strained cells' stresses (r²SCAN) predicts that HgBeTe2 (space group I-42d) (temperature: 600, bands: hse06, carriers: electrons, doping: 19) has a longitudinal modulus M passed to AMSET of 82 GPa.
r2SCAN gives the (24-1) facet of Hf2Zr2C3 (space group C2/c) a work function of 3.42 eV.
strained cells' levels (r²SCAN, without spin-orbit coupling) predicts that Ca2Ni3O8 (space group C2/m) has a hole deformation potential of 1.2 eV.
r²SCAN+U gives LaMoO3 (space group Pnma) (temperature: 300) (remark: without scattering by spins) a largest principal value of the r2SCAN+U BTE lattice thermal conductivity tensor at 300 K of 5.37 W/m-K, an average lattice thermal conductivity of the isotopically pure crystal at 300 K (BTE, r2SCAN+U) of 5.26 W/m-K, a κ_ph,a (300 K, r2SCAN+U BTE) of 5.28 W/m-K, a b-axis lattice thermal conductivity κ_l at T = 300 K from Boltzmann transport theory at the r²SCAN+U level of 4.98 W/m-K and a phonon thermal conductivity in the c direction at 300 K from the BTE with r2SCAN+U force constants of 5.37 W/m-K.